r2SCAN+rVV10 run on La3ZnN [#62] finished: interband ε2 (0.5 eV) = 49, interband ε2 (0.75 eV) = 42, interband ε2 (1 eV) = 34, interband ε2 (1.25 eV) = 28, interband ε2 (1.5 eV) = 21, interband ε2 (2 eV) = 19
r2SCAN run on ZrTiIr2Sb2 [#6] finished: elastic constant (C11) = 266 GPa, elastic constant (C12) = 111 GPa, elastic constant (C13) = 121 GPa, elastic constant (C22) = 267 GPa, elastic constant (C23) = 120 GPa, elastic constant (C33) = 258 GPa
r2SCAN+rVV10 run on BaUS3 [#62] finished: mean Bader basin volume (Ba) = 27.4 Å³, mean Bader basin volume (U) = 19.4 Å³, mean Bader basin volume (S) = 31.2 Å³
r2SCAN run on Y3PdZn2 [#123] finished: volume = 22.1 Å³ per atom
r2SCAN run on Mn2NiIr9 [#123] finished: field gradient Vzz (Mn) = -0.93 ×10²¹ V/m², field gradient's asymmetry (Mn) = 0.00, quadrupole coupling size (Mn) = 7.43 MHz, highest NQR line (Mn) = 2.23 MHz, field gradient Vzz (Ni) = 0.92 ×10²¹ V/m², field gradient's asymmetry (Ni) = 0.00
r2SCAN run on La3Pd4Ga2 [C2/m] finished: elastic constant (C11) = 97.6 GPa, elastic constant (C12) = 83.0 GPa, elastic constant (C13) = 67.0 GPa, elastic constant (C22) = 123 GPa, elastic constant (C23) = 81.2 GPa, elastic constant (C33) = 89.4 GPa
r2SCAN run on Ni6ZnAl [#187] finished: states at the Fermi level per eV per atom of its element (Ni 3d) = 0.71, states at the Fermi level per eV per atom of its element (Zn 3d) = 0.011, states at the Fermi level per eV per atom of its element (Al 3p) = 0.17
r2SCAN+rVV10 run on HfZr3Bi4 [Pmmn] finished: states at the Fermi level per eV per atom of its element (Hf 5d) = 0.74, states at the Fermi level per eV per atom of its element (Zr 4d) = 0.79, states at the Fermi level per eV per atom of its element (Bi 6s) = 0.023, states at the Fermi level per eV per atom of its element (Bi 6p) = 0.25
HSE06 run on K4Cr3Cl10 [I4/mmm] finished: calculated gap of one spin = 6.08 eV
r2SCAN+U+rVV10 run on K3V2Cl9 [P63/mmc] finished: site moments (V) = 1.70 μB
r2SCAN+rVV10 run on La4IrPtSe2 [#10] finished: volume = 27.8 Å³ per atom
r2SCAN run on CaY2SnO6 [#148] finished: mean electron mass = 0.46 electron masses
r2SCAN+rVV10 run on BSeF [#12] finished: volume = 16.3 Å³ per atom
r2SCAN run on Sc4MgRhGa2 [R-3m] finished: colour CIELAB (L*) = 78, colour CIELAB (a*) = -1, colour CIELAB (b*) = 6, colour CIELAB (C*) = 6
r2SCAN+rVV10 run on RbYS2 [#166] finished: mean Bader basin volume (Rb) = 27.1 Å³, mean Bader basin volume (Y) = 14.6 Å³, mean Bader basin volume (S) = 33.1 Å³
r2SCAN+rVV10 run on InGeF3 [#4] finished: nearest neighbours (Ge–F) = 1.84 Å, nearest neighbours (In–F) = 2.48 Å
r2SCAN+rVV10 run on C9H11FN2O3 [#2] finished: mean Bader charge (C) = 0.66 e, mean Bader charge (H) = 0.09 e, mean Bader charge (O) = -1.22 e, mean Bader charge (N) = -1.29 e, mean Bader charge (F) = -0.68 e
r2SCAN run on Pd8Ga2Te [C2/m] finished: states at the Fermi level = 0.43 per eV per atom
r2SCAN+rVV10 shifted to the HSE06 gap run on C16H12N2O [#1] finished: onset of direct absorption at 1 per μm = 3.81 eV, calculated onset above band gap = 0.03 eV, onset of direct absorption at 10 per μm = 3.98 eV, direct absorption at 589 nm = 0.00 per μm, efficiency of an ideal solar cell 0.5 μm thick by direct absorption = 0.2 %
r2SCAN+U run on V4O7F5 [#1] finished: mean Bader charge (V) = 2.38 e, mean Bader charge (O) = -0.87 e, mean Bader charge (F) = -0.69 e
r2SCAN run on Sr6Ga2Bi [#71] finished: electrons outside the atoms per formula unit = 0.57
r2SCAN+rVV10 shifted to the HSE06 gap run on Rb2USe2S2 [#71] finished: calculated onset above band gap = 0.26 eV, onset of direct absorption at 10 per μm = 1.71 eV, direct absorption at 589 nm = 38 per μm, efficiency of an ideal solar cell 0.5 μm thick by direct absorption = 26.1 %
r2SCAN run on Gd2CF2 [#164] finished: mean Bader basin volume (Gd) = 15.7 Å³, mean Bader basin volume (C) = 19.8 Å³, mean Bader basin volume (F) = 13.0 Å³
r2SCAN shifted to the HSE06 gap run on ZrRuTe [F-43m] finished: direct absorption at 589 nm = 2.9 per μm, efficiency of an ideal solar cell 0.5 μm thick by direct absorption = 24.6 %
r2SCAN run on Ag6Zn6Bi [Immm] finished: states at the Fermi level = 0.26 per eV per atom
r2SCAN+rVV10 run on Cs2AmO2Cl4 [#12] finished: electron mass (at 13° from a) = 50 m_e
r2SCAN+rVV10 run on (NH4)2CuCl4·2H2O [#136] finished: energy above hull = 6 meV/atom, cohesive energy = 3.33 eV/atom, density = 2.13 g/cm³ [observed: density = 1.993 g/cm³ (298 K)]
r2SCAN run on ZrTi2InN [#123] finished: unscreened plasma energy of free electrons = 1.86 eV, lowest plasmon = 16.30 eV, sunlight absorbed by an opaque piece = 47 %, daylight through a 10 nm film = 18 %, mean interband ε2 from 800 to 2500 nm = 31
r2SCAN run on WNiRh2 [#59] (remark: metallic, and in good metals electrons carry most of the heat) finished: bulk over shear modulus = 2.63, longitudinal sound speed = 5.63 km/s, transverse sound speed = 2.83 km/s, mean sound speed = 3.18 km/s, Debye temperature = 399 K, minimum lattice thermal conductivity = 1.1 W/(m K)
r2SCAN+rVV10 run on Nb2NiS6 [#12] finished: interband ε2 (0.5 eV) = 2.6, interband ε2 (0.75 eV) = 4.9, interband ε2 (1 eV) = 3.5, interband ε2 (1.25 eV) = 6.3, interband ε2 (1.5 eV) = 4.5, interband ε2 (2 eV) = 7.8
r2SCAN run on BaSr5Mg6 [#65] finished: elastic constant (C44) = 19.3 GPa, elastic constant (C55) = 19.2 GPa, elastic constant (C66) = 5.4 GPa
r2SCAN run on Ag2Zn3Al4 [P3m1] finished: absorption of a small sphere in water (400 to 700 nm) = 3.3 μm²/μm³, absorption of a small sphere in water (700 to 1350 nm) = 0.90 μm²/μm³